Computed values

Li4MnGeO6 in C2 (temperature: 300, mass of: Ge, mass: 207.2) was studied in Boltzmann equation in the hybrid HSE06, with Ge's mass set to 207.2 (remark: without scattering by spins), where its lattice thermal conductivity along b at 300 K by the Boltzmann equation in HSE06, with one element's mass changed equals 6.06 W/(m K) and its lattice thermal conductivity along c at 300 K by the Boltzmann equation in HSE06, with one element's mass changed equals 3.89 W/(m K).

Cd(VO)2(PO4)2 in Fdd2 (temperature: 300, grain: 50, mass of: Cd, mass: 40.1) was studied in Boltzmann equation in the hybrid HSE06, with Cd's mass set to 40.1 (remark: without scattering by spins), where its lattice thermal conductivity along b at 300 K by the Boltzmann equation in HSE06, with one element's mass changed equals 1.41 W/(m K), its lattice thermal conductivity along c at 300 K by the Boltzmann equation in HSE06, with one element's mass changed equals 2.40 W/(m K) and its mean lattice thermal conductivity in grains of 50 nm at 300 K by the Boltzmann equation in HSE06, with one element's mass changed equals 1.57 W/(m K).